formula  space group  system  theory  remark  result
alpha-aluminium oxide  R-3c, #167  chlorine–chlorine complex (Cl_O–Cl_O), charge +2, atom: Cl with 3 Al at 2.11 to 2.29 Å, 1 Cl at 2.65 Å and 4 O at 2.67 to 2.72 Å, part of the defect  PBEsol ΔSCF on r2SCAN geometries  such values missed their lab check, which had only other elements  Cl 2p XPS chemical shift vs. Cl on the O site (q = +1) -0.61 eV
silicon (Si)  -  arsenic–chlorine complex (As_Si–Cl_i), charge 0, atom: Cl with 1 Si at 2.06 Å, part of the defect  HSE06 ΔSCF on r2SCAN geometries  such values missed their lab check, which had only other elements; one k-point can split like atoms by about 0.3 eV  Cl 2p core-level shift with respect to the chlorine interstitial in the +1 charge state -1.62 eV
4H-silicon carbide  -  chlorine–fluorine complex (Cl_C–F_i), 4H polytype, charge +2, on the C site with 4 Si at 1.89 Å, atom: Cl with 4 Si at 2.13 to 2.51 Å and 1 F at 2.25 Å, part of the defect  r2SCAN ΔSCF  such values missed their lab check, which had only other elements  Cl 2p XPS chemical shift vs. Cl on the C site (q = +3) -1.18 eV; Cl 2p initial-state CLS vs. Cl_C (q = +3) -1.31 eV; final-state relaxation contribution to the Cl 2p BE shift (reference: Cl on the C sublattice at charge +3) 0.13 eV
monoclinic zirconium oxide  -  chlorine–fluorine complex (Cl_O–F_i), charge +2, on the O site with 3 Zr at 2.05 to 2.16 Å, atom: Cl with 2 O at 1.78 to 2.05 Å and 5 Zr at 2.47 to 3.23 Å, part of the defect  r2SCAN ΔSCF  such values missed their lab check, which had only other elements  Cl 2p XPS chemical shift vs. Cl on the O site (q = +1) 1.82 eV; Cl 2p initial-state CLS vs. Cl_O (q = +1) 2.20 eV; final-state relaxation contribution to the Cl 2p BE shift (reference: Cl on the O sublattice at charge +1) -0.38 eV
2H-tungsten diselenide  P6_3/mmc, #194  chlorine–oxygen complex (Cl_Se–O_Se), 2H polytype, at the measured lattice, charge +1, atom: Cl with 3 W at 2.49 Å and 1 O at 2.72 Å, part of the defect  HSE06 ΔSCF on r2SCAN geometries  such values missed their lab check, which had only other elements  Cl 2p XPS chemical shift vs. Cl on the Se site (q = +1) -0.16 eV